First-principles data

With r2SCAN meta-GGA, we obtain for CaCuRhF6 (P42nm) an ab-plane effective electron mass of 2.7 m0 and an electron effective mass along the c axis of 13 m0.
Calculations on AgCa₂TeO₆ (P1, no. 1) with r2SCAN meta-GGA yield a formation energy from the elements of -1.87 eV atom⁻¹.
With r²SCAN+rVV10, we obtain for RbCsSiSe₃ (C2/m, no. 12) an electron density-of-states effective mass of 1.3 m0, a N_C (300 K) of 3.6e+19 cm^-3, an energy distance from the lowest conduction band to the next of 0.64 eV, a hole eff. mass of 2.1 m0, a density of states effective mass of holes of 1.9 m0 and a N_v at room temperature of 6.8e+19 cm^-3.
Calculations on PbLi₂Cs₃F₉ (P3̄m1, no. 164) with r²SCAN shifted to the HSE06 gap yield a n_⊥c (λ = 589 nm) of 1.53 and a refractive index along the c axis at 589 nm of 1.54.
Calculations on T′-phase CuLa₂O₄ with r2SCAN meta-GGA yield an average QTAIM atomic volume of La of 17.8 Å3, an average QTAIM atomic volume of Cu of 12.5 Å3 and an average QTAIM atomic volume of O of 13.1 Å3.
Calculations on brackebuschite (Pb₂MnV₂O₉H) with r²SCAN+U yield a magnetic moment of 0.27 μ_B/atom.
Calculations on YZrFe4Si4 (P4/mmm) with r2SCAN meta-GGA yield an on-site magnetic moment m_Zr of 0.05 μ_B and an on-site magnetic moment m_Fe of 2.58 μ_B.
Calculations on C₄H₅N₂O₃P (P2₁/c, no. 14) with r²SCAN+rVV10 yield an average C Bader charge of 0.40 e, an average H Bader charge of 0.35 e, an average P Bader charge of 3.70 e, an average O Bader charge of -1.49 e and an average N Bader charge of -1.28 e.
With r²SCAN shifted to the HSE06 gap + spin-orbit coupling, we obtain for K6CaI8 (Fm-3m) a n_∞ of 1.73, an ε_∞ of 2.99, a 589 nm refractive index of 1.77, an Abbe number of 25, a threshold energy for direct absorption of 1 per micrometer of 4.83 eV and a calculated excess of the optical onset over the energy gap of 0.02 eV.
With r²SCAN+rVV10, we obtain for C₄H₁₄Br₄N₂Pd (P2₁/c, no. 14) an incompressibility of 20 GPa.
Calculations on Na3MnIn3O8 (R-3m) with r²SCAN+U shifted to the HSE06 gap yield a n_∞ of 1.93, an ε_∞ of 3.73, a 589 nm refractive index of 1.99, an optical anisotropy Δn in the long-wavelength limit of 0.149, a Δn at 589 nm of 0.171 and an Abbe number of 21.
Calculations on C₄H₆N₂OS (P2₁2₁2₁, no. 19) with r²SCAN+rVV10 shifted to the HSE06 gap yield a n_∞ of 1.73, an ε_∞ of 3.01, a 589 nm refractive index of 1.77, an optical anisotropy Δn in the long-wavelength limit of 0.043, a Δn at 589 nm of 0.045 and an Abbe number of 32.